DFT (r2SCAN) run on cubic cobalt monosilicide (P2_13), free-standing 1.75 nm thick (100) film, 32-atomic-layer slab, both surfaces Co/Si-terminated and cut 0.87 Å above the next Co/Si layer, ordered F adlayer on the top surface at 5.2 atoms/nm² (remark: magnetic here, unlike the bulk, perhaps spuriously) finished: height of F above the film's highest atom = 1.59 Å, shortest distance from adsorbed F to Si = 1.63 Å
DFT (r2SCAN) run on tetragonal molybdenum disilicide (I4/mmm), free-standing 1.19 nm thick (101) film, 12-atomic-layer slab, Si-terminated on both sides, unrelaxed spacing of 0.99 Å to the subsurface Mo layer, ordered F adlayer of 7.4 atoms/nm² on the top surface finished: height of F above the film's highest atom = 1.20 Å, shortest distance from adsorbed F to Si = 1.67 Å